Simulation summary

clean θ-TaN(0001) (Ta-terminated), ordered monolayer of the thiol C8H18S (R-SH → RS* + ½ H2, R = octyl), coverage 5.38 molecules nm⁻², 2 per surface cell by r2SCAN+rVV10 on rev-vdW-DF2 geometries (remark: not checked against measurements; the uncoated surface has a lower, rebuilt form) → reaction energy per molecule (from the uncoated surface and the gas, negative if favourable) -3.46 eV
(111) face of bare silver, ordered monolayer of the phosphonic acid C11H26NO3P (R-PO(OH)2 → RPO3H* + ½ H2, R = 11-aminoundecyl), coverage 4.63 molecules nm⁻², 1 per surface cell by r2SCAN+rVV10 on rev-vdW-DF2 geometries (remark: not checked against measurements) → reaction energy per molecule (from the uncoated surface and the gas, negative if favourable) -2.33 eV, work function of the uncoated surface 4.53 eV
bare Ir(111), ordered monolayer of the thiol C11H25NS (R-SH → RS* + ½ H2, R = 11-aminoundecyl), 4.49 molecules per nm², 2 per cell by BEEF-vdW on rev-vdW-DF2 geometries (remark: not checked against measurements; a thicker slab probably binds a little more strongly) → reaction energy per molecule (from the uncoated surface and the gas, negative if favourable) -2.09 eV
bare (001) facet of the β polymorph of Mo2N, ordered monolayer of the amine C8H19N (R-NH2 → RNH2*, R = octyl), coverage 5.54 molecules nm⁻², 1 per surface cell by r2SCAN+rVV10 on rev-vdW-DF2 geometries (remark: not checked against measurements; r2SCAN+rVV10's magnetism here may be an artefact; the uncoated surface has a lower, rebuilt form) → reaction energy per molecule (from the uncoated surface and the gas, negative if favourable) -1.72 eV
(100) face of bare copper, ordered monolayer of the amine C6H7N (R-NH2 → RNH2*, R = phenyl), coverage 3.94 molecules nm⁻², 2 per surface cell by BEEF-vdW on rev-vdW-DF2 geometries (remark: not checked against measurements; not every molecule is bonded to the surface) → reaction energy per molecule (from the uncoated surface and the gas, negative if favourable) -0.61 eV
4H-SiC (0001) bearing a single OH on each uppermost Si atom, ordered monolayer of the aminosilane C11H19NSi (O-H* + R-SiMe2(NMe2) → O-SiMe2R* + HNMe2, R = benzyl), coverage 2.04 molecules nm⁻², 1 per surface cell by optB88-vdW on rev-vdW-DF2 geometries (remark: not checked against measurements; on the hexagonally stacked one of this polytype's two terraces) → reaction energy per molecule (from the uncoated surface and the gas, negative if favourable) -0.79 eV
bare Ni(111), ordered monolayer of the carboxylic acid C11H5F17O2 (R-COOH → RCOO* + ½ H2, R = 1H,1H,2H,2H-perfluorodecyl), 3.21 molecules per nm², 1 per cell by r2SCAN+rVV10 on rev-vdW-DF2 geometries (remark: not checked against measurements) → reaction energy per molecule (from the uncoated surface and the gas, negative if favourable) -1.97 eV, work function of the uncoated surface 5.02 eV
(111) face of bare gold, ordered monolayer of the carboxylic acid C3H6O2 (R-COOH → RCOO* + ½ H2, R = ethyl), coverage 4.58 molecules nm⁻², 1 per surface cell by rev-vdW-DF2 (remark: not checked against measurements; without the herringbone reconstruction) → reaction energy per molecule (from the uncoated surface and the gas, negative if favourable) 0.07 eV, reaction energy per area (from the uncoated surface and the gas, negative if favourable) 0.3 eV/nm², work function of the uncoated surface 5.44 eV
bare α-Al2O3(1-102), ordered monolayer of the thiol C8H18S (R-SH → RS* + H*, R = octyl, H* on a surface anion), 4.11 molecules per nm², 1 per cell by BEEF-vdW on rev-vdW-DF2 geometries (remark: not checked against measurements) → reaction energy per molecule (from the uncoated surface and the gas, negative if favourable) -1.52 eV
clean rutile GeO2 (110) surface, ordered monolayer of the phosphonic acid C18H39O3P (R-PO(OH)2 → RPO3H* + H*, R = octadecyl, H* on a surface anion), coverage 4.2 molecules nm⁻², 3 per surface cell by optB88-vdW on rev-vdW-DF2 geometries (remark: not checked against measurements; sensitive to the slab's thickness; not every molecule is bonded to the surface; protons moved, so the layer isn't quite the equation's product) → reaction energy per molecule (from the uncoated surface and the gas, negative if favourable) -4.55 eV
(0001) face of bare ruthenium, ordered monolayer of the carboxylic acid C7H5F9O2 (R-COOH → RCOO* + ½ H2, R = 1H,1H,2H,2H-perfluorohexyl), coverage 3.17 molecules nm⁻², 2 per surface cell by BEEF-vdW on rev-vdW-DF2 geometries (remark: not checked against measurements) → reaction energy per molecule (from the uncoated surface and the gas, negative if favourable) -1.46 eV, work function of the uncoated surface 5.23 eV
clean wz-ZnO(10-10) surface, ordered monolayer of the carboxylic acid C13H23F3O2 (R-COOH → RCOO* + H*, R = 12,12,12-trifluorododecyl, H* on a surface anion), coverage 2.98 molecules nm⁻², 1 per surface cell by r2SCAN+rVV10 on rev-vdW-DF2 geometries (remark: not checked against measurements) → reaction energy per molecule (from the uncoated surface and the gas, negative if favourable) -3.46 eV
bare tetragonal SrTiO3(001), TiO2-ended, ordered monolayer of the amine C8H19N (R-NH2 → RNH2*, R = octyl), coverage 3.3 molecules nm⁻², 1 per surface cell by BEEF-vdW on rev-vdW-DF2 geometries (remark: not checked against measurements) → reaction energy per molecule (from the uncoated surface and the gas, negative if favourable) -1.43 eV
(110) face of bare tantalum, ordered monolayer of the carboxylic acid C7H5F9O2 (R-COOH → RCOO* + ½ H2, R = 1H,1H,2H,2H-perfluorohexyl), coverage 3.26 molecules nm⁻², 1 per surface cell by r2SCAN+rVV10 on rev-vdW-DF2 geometries (remark: not checked against measurements; a carboxylate has bent over, and binds through its carbon too) → reaction energy per molecule (from the uncoated surface and the gas, negative if favourable) -4.58 eV
clean rutile SnO2 (110) surface, ordered monolayer of the phosphonic acid C4H11O3P (R-PO(OH)2 → RPO3H* + H*, R = butyl, H* on a surface anion), coverage 2.33 molecules nm⁻², 1 per surface cell by optB88-vdW on rev-vdW-DF2 geometries (remark: not checked against measurements; sensitive to the slab's thickness; protons moved, so the layer isn't quite the equation's product) → reaction energy per molecule (from the uncoated surface and the gas, negative if favourable) -4.23 eV
adsorbate-free GaN(10-10), ordered monolayer of the phosphonic acid C6H7O3P (R-PO(OH)2 → RPO3H* + H*, R = phenyl, H* on a surface anion), coverage 2.43 molecules nm⁻², 2 per surface cell by rev-vdW-DF2 (remark: not checked against measurements; protons moved, so the layer isn't quite the equation's product) → reaction energy per molecule (from the uncoated surface and the gas, negative if favourable) -5.27 eV, reaction energy per area (from the uncoated surface and the gas, negative if favourable) -12.8 eV/nm²
adsorbate-free MgO(100), ordered monolayer of the thiol C10H5F17S (R-SH → RS* + H*, R = 1H,1H,2H,2H-perfluorodecyl, H* on a surface anion), coverage 2.84 molecules nm⁻², 1 per surface cell by rev-vdW-DF2 (remark: not checked against measurements; protons moved, so the layer isn't quite the equation's product) → reaction energy per molecule (from the uncoated surface and the gas, negative if favourable) -1.16 eV, reaction energy per area (from the uncoated surface and the gas, negative if favourable) -3.3 eV/nm²
(111) face of bare rhodium, ordered monolayer of the alkyne C8H6 (R-C≡CH → RCC* + ½ H2, R = phenyl), coverage 3.22 molecules nm⁻², 1 per surface cell by optB88-vdW on rev-vdW-DF2 geometries (remark: not checked against measurements) → reaction energy per molecule (from the uncoated surface and the gas, negative if favourable) -2.31 eV
bare Nb(110), ordered monolayer of the carboxylic acid C13H26O2 (R-COOH → RCOO* + ½ H2, R = dodecyl), 4.34 molecules per nm², 1 per cell by r2SCAN+rVV10 on rev-vdW-DF2 geometries (remark: not checked against measurements; a carboxylate has bent over, and binds through its carbon too) → reaction energy per molecule (from the uncoated surface and the gas, negative if favourable) -4.36 eV
adsorbate-free TiC(100), ordered monolayer of the amine C8H19N (R-NH2 → RNH2*, R = octyl), coverage 3.57 molecules nm⁻², 1 per surface cell by BEEF-vdW on rev-vdW-DF2 geometries (remark: not checked against measurements) → reaction energy per molecule (from the uncoated surface and the gas, negative if favourable) -0.96 eV, work function of the uncoated surface 4.65 eV
bare monoclinic ZrO2(001), ordered monolayer of the alcohol C10H5F17O (R-OH → RO* + H*, R = 1H,1H,2H,2H-perfluorodecyl, H* on a surface anion), 1.86 molecules per nm², 1 per cell by optB88-vdW on rev-vdW-DF2 geometries (remark: not checked against measurements; the surface may rebuild to a lower form; the reference surface relaxed to a lower form) → reaction energy per molecule (from the uncoated surface and the gas, negative if favourable) -3.39 eV
bare Pt(111), ordered monolayer of the carboxylic acid C3H6O2 (R-COOH → RCOO* + ½ H2, R = ethyl), 3.75 molecules per nm², 1 per cell by r2SCAN+rVV10 on rev-vdW-DF2 geometries (remark: not checked against measurements) → reaction energy per molecule (from the uncoated surface and the gas, negative if favourable) -0.54 eV, work function of the uncoated surface 5.85 eV
(111) face of bare aluminum, ordered monolayer of the amine C10H6F17N (R-NH2 → RNH2*, R = 1H,1H,2H,2H-perfluorodecyl), coverage 2.9 molecules nm⁻², 1 per surface cell by optB88-vdW on rev-vdW-DF2 geometries (remark: not checked against measurements; a thicker slab binds a little more weakly) → reaction energy per molecule (from the uncoated surface and the gas, negative if favourable) -1.87 eV
(0001) face of bare rhenium, ordered monolayer of the carboxylic acid C13H26O2 (R-COOH → RCOO* + ½ H2, R = dodecyl), coverage 4.36 molecules nm⁻², 2 per surface cell by BEEF-vdW on rev-vdW-DF2 geometries (remark: not checked against measurements) → reaction energy per molecule (from the uncoated surface and the gas, negative if favourable) -1.88 eV, work function of the uncoated surface 5.24 eV
adsorbate-free AlN(10-10), ordered monolayer of the phosphonic acid C11H25O4P (R-PO(OH)2 → RPO3H* + H*, R = 11-hydroxyundecyl, H* on a surface anion), coverage 3.24 molecules nm⁻², 1 per surface cell by optB88-vdW on rev-vdW-DF2 geometries (remark: not checked against measurements; protons moved, so the layer isn't quite the equation's product) → reaction energy per molecule (from the uncoated surface and the gas, negative if favourable) -7.90 eV
bare RuO2(110), ordered monolayer of the thiol C18H38S (R-SH → RS* + H*, R = octadecyl, H* on a surface anion), 3.4 molecules per nm², 2 per cell by optB88-vdW on rev-vdW-DF2 geometries (remark: not checked against measurements; r2SCAN+rVV10's magnetism here may be an artefact; without spin, though the layer may be magnetic) → reaction energy per molecule (from the uncoated surface and the gas, negative if favourable) -4.13 eV
adsorbate-free TiN(100), ordered monolayer of the phosphonic acid C7H9O3P (R-PO(OH)2 → RPO3H* + ½ H2, R = benzyl), coverage 3.2 molecules nm⁻², 2 per surface cell by BEEF-vdW on rev-vdW-DF2 geometries (remark: not checked against measurements) → reaction energy per molecule (from the uncoated surface and the gas, negative if favourable) -2.98 eV, work function of the uncoated surface 3.15 eV
hydrogen-terminated silicon (110) surface with a single hydrogen atom on every outermost silicon atom, ordered monolayer of the alkene C20H40 (Si-H* + R-CH=CH2 → Si-CH2CH2R*, R = octadecyl), coverage 3.19 molecules nm⁻², 2 per surface cell by r2SCAN+rVV10 on rev-vdW-DF2 geometries (remark: not checked against measurements) → reaction energy per molecule (from the uncoated surface and the gas, negative if favourable) -2.89 eV
(110) face of bare tungsten, ordered monolayer of the carboxylic acid C8H8O2 (R-COOH → RCOO* + ½ H2, R = benzyl), coverage 3.54 molecules nm⁻², 1 per surface cell by rev-vdW-DF2 (remark: not checked against measurements) → reaction energy per molecule (from the uncoated surface and the gas, negative if favourable) -2.64 eV, reaction energy per area (from the uncoated surface and the gas, negative if favourable) -9.3 eV/nm², work function of the uncoated surface 5.10 eV
hydrogen-terminated germanium (111) surface with a single hydrogen atom on every outermost germanium atom, ordered monolayer of the alkyne C10H18 (Ge-H* + R-C≡CH → Ge-CH=CHR*, R = octyl), coverage 4.81 molecules nm⁻², 2 per surface cell by r2SCAN+rVV10 on rev-vdW-DF2 geometries (remark: not checked against measurements) → reaction energy per molecule (from the uncoated surface and the gas, negative if favourable) -2.68 eV
(111) face of bare palladium, ordered monolayer of the thiol C10H5F17S (R-SH → RS* + ½ H2, R = 1H,1H,2H,2H-perfluorodecyl), coverage 3.05 molecules nm⁻², 1 per surface cell by BEEF-vdW on rev-vdW-DF2 geometries (remark: not checked against measurements; r2SCAN+rVV10's magnetism here may be an artefact) → reaction energy per molecule (from the uncoated surface and the gas, negative if favourable) -1.74 eV, work function of the uncoated surface 5.48 eV
hydroxylated monoclinic HfO2(001) at a bridging-OH density of 7.6 nm⁻², ordered monolayer of the aminosilane C14H16F17NSi (O-H* + R-SiMe2(NMe2) → O-SiMe2R* + HNMe2, R = 1H,1H,2H,2H-perfluorodecyl), coverage 2.53 molecules nm⁻², 2 per surface cell by BEEF-vdW on rev-vdW-DF2 geometries (remark: not checked against measurements) → reaction energy per molecule (from the uncoated surface and the gas, negative if favourable) -1.28 eV